## initially bare β-Si3N4(10-10), then modified (added HF: 6.8 per nm²), recoil ejection of SiF2 from the surface, T = 0 K, supercell area 1.32 nm², one trajectory following a 13.9 eV outward normal recoil of the whole SiF₂ species, with its Si atom 2.26 Å deeper than the topmost atom and 2 Si–N bonds to the surface
r²SCAN molecular dynamics results
magnetization integrated over the atomic spheres of the SiF₂ at 8.44 fs: 0.00 Bohr magnetons
magnetization integrated over the atomic spheres of the SiF₂ at 17.39 fs: 0.00 Bohr magnetons
magnetization integrated over the atomic spheres of the SiF₂ at 30.89 fs: 0.00 Bohr magnetons
magnetization integrated over the atomic spheres of the SiF₂ at 50.39 fs: 0.34 Bohr magnetons
magnetization integrated over the atomic spheres of the SiF₂ at 80.39 fs: 0.00 Bohr magnetons
magnetization integrated over the atomic spheres of the SiF₂ at 113.39 fs: 0.00 Bohr magnetons